Computed values

DFT (PBEsol) run on Al2GaN3 (I-4m2), uniaxial strain ∥ [001]: -3% finished: E_strain = 4.802 meV atom⁻¹, tension-positive uniaxial stress = -4.478 GPa
r²SCAN+D3(BJ)-ATM run on wurtzite GaP, -0.75% isotropic strain within the (10-10) plane finished: E_strain = 1.432 meV atom⁻¹, average in-plane stress (σxx + σyy)/2 (tensile > 0) = -1.541 GPa
DFT (PBEsol) run on NbLaCa2O6 (R3), -2% isotropic strain within the (0001) plane finished: E_strain = 8.909 meV atom⁻¹, average in-plane stress (σxx + σyy)/2 (tensile > 0) = -5.085 GPa
DFT (r2SCAN) run on akimotoite (MgSiO3) (R-3), +0.75% uniaxial strain along [1-100] finished: E_strain = 0.592 meV atom⁻¹, tension-positive uniaxial stress = 2.878 GPa
BLYP run on AlIrMnTa (F-43m), uniaxial strain ∥ [111]: +1.5% finished: E_strain = 2.725 meV atom⁻¹, tension-positive uniaxial stress = 3.784 GPa
DFT (PBEsol) run on CdSiN2 (I-42d), -2.25% biaxial (001) strain at constant perpendicular cell length finished: E_strain = 16.84 meV atom⁻¹, average in-plane stress (σxx + σyy)/2 (tensile > 0) = -10.62 GPa
vdW-DF-C09 run on CsBrF2 (R-3m), -0.75% isotropic strain within the (0001) plane finished: E_strain = 0.304 meV atom⁻¹, average in-plane stress (σxx + σyy)/2 (tensile > 0) = -0.318 GPa
r²SCAN+D3(BJ) run on BiSBr (P21/m), +1.6% isotropic strain within the (100) plane finished: E_strain = 1.446 meV atom⁻¹, average in-plane stress (σxx + σyy)/2 (tensile > 0) = 0.471 GPa
DFT (r2SCAN) run on CdZn2STe2 (I-4m2), +3% uniaxial strain along [001], other dimensions held finished: E_strain = 5.342 meV atom⁻¹, tension-positive uniaxial stress = 2.064 GPa
rVV10 run on C (R-3m), uniaxial strain ∥ [0001]: +1.2% finished: E_strain = 0.022 meV atom⁻¹, tension-positive uniaxial stress = 0.566 GPa
DFT (LDA) run on CdRb2F4 (I4/mmm), +1.6% biaxial (001) strain at constant perpendicular cell length finished: E_strain = 3.558 meV atom⁻¹, average in-plane stress (σxx + σyy)/2 (tensile > 0) = 1.955 GPa
r²SCAN+D3(BJ) run on PtSnS2Se2 (P-3m1), +2% isotropic strain within the (0001) plane finished: E_strain = 8.638 meV atom⁻¹, average in-plane stress (σxx + σyy)/2 (tensile > 0) = 3.020 GPa
PET-OMat-S (machine-learned potential) run on ZnFeY2C (P4/mmm), uniaxial strain ∥ [110]: +2.4% finished: E_strain = 3.098 meV atom⁻¹, tension-positive uniaxial stress = 2.273 GPa
WC run on GeSiO4 (Cmmm), -0.8% isotropic strain within the (010) plane finished: E_strain = 2.980 meV atom⁻¹, average in-plane stress (σxx + σyy)/2 (tensile > 0) = -6.596 GPa
EAM (force field) run on W (Pm-3n), +2.4% biaxial strain in the (110) plane, other dimensions held finished: E_strain = 24.04 meV atom⁻¹, average in-plane stress (σxx + σyy)/2 (tensile > 0) = 10.62 GPa
PET-OMat-S (machine-learned potential) run on InAuHf (F-43m), +1% isotropic strain within the (001) plane finished: E_strain = 2.206 meV atom⁻¹, average in-plane stress (σxx + σyy)/2 (tensile > 0) = 1.561 GPa
DFT (PBEsol) run on LaBaS2F (P4/nmm), +1% isotropic strain within the (100) plane finished: E_strain = 1.507 meV atom⁻¹, average in-plane stress (σxx + σyy)/2 (tensile > 0) = 0.956 GPa
PET-OMAD-S (machine-learned potential) run on Ta2TiSi2C5 (P3m1), -4.5% biaxial strain in the (11-20) plane, other dimensions held finished: E_strain = 80.08 meV atom⁻¹, average in-plane stress (σxx + σyy)/2 (tensile > 0) = -25.16 GPa
DFT (LDA) run on NiAs-type MgTe, -1.5% isotropic strain within the (11-20) plane finished: E_strain = 3.406 meV atom⁻¹, average in-plane stress (σxx + σyy)/2 (tensile > 0) = -1.430 GPa
PET-OMat-S (machine-learned potential) run on ZnCdTe2 (Pmm2), +2% biaxial (001) strain at constant perpendicular cell length finished: E_strain = 6.333 meV atom⁻¹, average in-plane stress (σxx + σyy)/2 (tensile > 0) = 1.486 GPa
rVV10 run on Ge2S3 (R-3), uniaxial strain ∥ [0001]: -1% finished: E_strain = 0.168 meV atom⁻¹, tension-positive uniaxial stress = -0.247 GPa
DFT (r2SCAN) run on CaBa3Se4 (P4/mmm), uniaxial strain ∥ [110]: -4.5% finished: E_strain = 23.24 meV atom⁻¹, tension-positive uniaxial stress = -5.238 GPa
r²SCAN+D3(BJ) run on W2HfO8 (P-3m1), +1.6% isotropic strain within the (0001) plane (remark: doubtful: it relaxed to a cell whose proportions differ from the given one's by over 8%) finished: E_strain = 2.855 meV atom⁻¹, average in-plane stress (σxx + σyy)/2 (tensile > 0) = 1.736 GPa
GFN1-xTB (tight binding) run on In2Ga3As4Sb (R3m), -2% biaxial strain in the (0001) plane finished: E_strain = 6.366 meV atom⁻¹, average in-plane stress (σxx + σyy)/2 (tensile > 0) = -2.021 GPa
r²SCAN+D3(BJ) run on W2Mo2Se7S (Cm), -1.5% strain along the [001] axis, no transverse cell relaxation finished: E_strain = 2.933 meV atom⁻¹, tension-positive uniaxial stress = -3.154 GPa
r²SCAN+D3(BJ)-ATM run on NaCl-type SrO, +0.8% isotropic strain within the (001) plane finished: E_strain = 1.408 meV atom⁻¹, average in-plane stress (σxx + σyy)/2 (tensile > 0) = 1.622 GPa
PET-MAD-S 1.6 (machine-learned potential) run on CdMg3S2Te2 (Pm), +1.5% biaxial strain in the (001) plane finished: E_strain = 3.222 meV atom⁻¹, average in-plane stress (σxx + σyy)/2 (tensile > 0) = 1.160 GPa
MACE-MPA-0 (machine-learned potential) run on VNi2AgS4 (P-42m), uniaxial strain ∥ [110]: -1.2% finished: E_strain = 0.330 meV atom⁻¹, tension-positive uniaxial stress = -0.414 GPa
PBEsol+D3(BJ) run on Cu2HgSiSe4 (I-42m), -4.5% biaxial strain in the (001) plane, other dimensions held finished: E_strain = 51.48 meV atom⁻¹, average in-plane stress (σxx + σyy)/2 (tensile > 0) = -9.386 GPa
SevenNet-l3i5 (machine-learned potential) run on NiCo2Ge2 (R3m), uniaxial strain ∥ [11-20]: +1.6% finished: E_strain = 0.611 meV atom⁻¹, tension-positive uniaxial stress = 1.011 GPa
PET-MAD-S 1.6+D3(BJ) (machine-learned potential) run on Mg2CdZn2S5 (I-4m2), -1.5% biaxial strain in the (001) plane finished: E_strain = 2.100 meV atom⁻¹, average in-plane stress (σxx + σyy)/2 (tensile > 0) = -1.065 GPa
DFT (LDA) run on CaSrO4 (C2), +3% isotropic strain within the (001) plane finished: E_strain = 10.80 meV atom⁻¹, average in-plane stress (σxx + σyy)/2 (tensile > 0) = 4.231 GPa